When orthorhombic KNpO3 (Pnma, no. 62) is calculated with r2SCAN+U, the net magnetization is 0.40 μB per atom.
We ran DFT-r2SCAN on monoclinic YRuZn2 (P2_1/m, no. 11) and found that its small-sphere absorption in water over the 400–700 nm range is 18 μm²/μm³ and its small-sphere absorption in water over the 700–1350 nm range is 4.5 μm²/μm³.
We ran DFT-r2SCAN on hexagonal CaHgSn (P6_3/mmc, no. 194) and found that its E_f is -0.53 eV atom⁻¹.
We ran DFT-HSE06 on monoclinic ordered Sc0.25Ga0.75N (Cm, no. 8) and found that its calculated lowest direct bandgap is 3.44 eV and its calculated Eg (with SOC) is 3.39 eV.